Calculated properties

crystal & system & theory & remark & result \\
\hline
Si(100)-(2×1), with one F on each dimer atom & surface Si atom (bonded to H and 3 Si; 1.5 Å below the adsorbate-free surface's top heavy atom) beside reacted SiH3(NiPr2) (split into C6H16FNSi (with F from the slab, with no bond to the surface) and H (on Si)), coverage 0.85 per nm² & HSE06 ΔSCF on r²SCAN+rVV10 geometries & its lab check passed, but had no case like this; other products may be lower; less sure, as electrons probably drifted into a level that the hole pulls down & Si 2p3/2 core ionization energy (relative to the vacuum level of the surface with no adsorbate, calibrated using one experimental peak) 105.87 eV; XPS chemical shift of Si 2p3/2 from the substrate component 0.15 eV \\
bare (0001)-oriented β-Si$_{3}$N$_{4}$ surface & surface Si atom (bonded to 3 N, and to O of the adsorbate; 0.3 Å below the adsorbate-free surface's top heavy atom; Si-N 1.62 to 1.79 Å, Si-adsorbate O 1.75 Å) beside intact adsorbed Si(OEt)4, adsorbed at a surface density of 0.67 × 10¹⁴ per cm² & HSE06 ΔSCF on r²SCAN+rVV10 geometries & its lab check passed, but had no case like this; the surface is metastable, as it has a lower form; partly dissociated, with a bond stretched by over 18% & Si 2p3/2 core ionization energy (relative to the vacuum level of the surface with no adsorbate, calibrated using one experimental peak) 107.17 eV; XPS chemical shift of Si 2p3/2 from the substrate component 0.36 eV \\
hydroxylated w-ZnO(0001) with a bridging OH coverage of 5.6 nm⁻² & Si atom (bonded to 2 N and 2 C, and to O of the surface) of intact adsorbed SiMe2(NMe2)2, adsorbed at a surface density of 0.92 × 10¹⁴ per cm² & PBEsol ΔSCF on r²SCAN+rVV10 geometries & its lab check passed, but had no case like this; the slab has an unscreened polarization field; the slab's own field lowers the top's lines by roughly 0.2 eV against the substrate's; a bond of the surface opens & Si 2p3/2 core ionization energy (relative to the vacuum level of the surface with no adsorbate, calibrated using one experimental peak) 104.49 eV \\
uncovered (100) face of Si$_{0.5}$Ge$_{0.5}$, reconstructed into asymmetric dimers with primitive (2×2) periodicity & surface Si atom (bonded to H, 2 Si and Ge; 0.7 Å below the adsorbate-free surface's top heavy atom) beside intact adsorbed SiHMe3, adsorbed at a surface density of 0.82 × 10¹⁴ per cm² & HSE06 ΔSCF on r²SCAN+rVV10 geometries & its lab check passed, but had no case like this; one random arrangement of the alloy & Si 2p3/2 core ionization energy (relative to the vacuum level of the surface with no adsorbate, calibrated using one experimental peak) 104.82 eV; XPS chemical shift of Si 2p3/2 from the substrate component 0.60 eV \\